Simulation summary

According to transition-state theory on rev-vdW-DF2//r2SCAN+rVV10 (no better than guessing on published processes), the initial uptake of tricarbonyl(trimethylenemethane)ruthenium after the inhibitor (dimethylamino)trimethylsilane (100 Pa; a full layer wherever it stays) on Ru(0001) (bare) vs. β-Si₃N₄(0001) (OH: 6.0 nm⁻², NH: 6.0 nm⁻²) (10 Pa precursor partial pressure) (remark: this method missed its lab check on sticking probabilities; first steps on ideal surfaces, not a film's selectivity; the limits are for a further step that takes 1 s or no time; the slab has a lower form; this approach missed its lab check on selectivity; uptake on Ru(0001) is rough; uptake on hydroxylated Si3N4 is rough) has a lower bound on log10 of the Ru(0001):hydroxylated Si₃N₄ uptake-rate ratio at 150 °C of 11.1, a lower bound on log10 of the Ru(0001):hydroxylated Si₃N₄ uptake-rate ratio at 250 °C of 8.8, a lower bound on log10 of the Ru(0001):hydroxylated Si₃N₄ uptake-rate ratio at 350 °C of 7.2, an upper bound on log₁₀(r_Ru(0001)/r_Si₃N₄) for hydroxylated Si₃N₄ at 150 °C of 19.6, an upper bound on log₁₀(r_Ru(0001)/r_Si₃N₄) for hydroxylated Si₃N₄ at 250 °C of 15.5 and an upper bound on log₁₀(r_Ru(0001)/r_Si₃N₄) for hydroxylated Si₃N₄ at 350 °C of 12.8.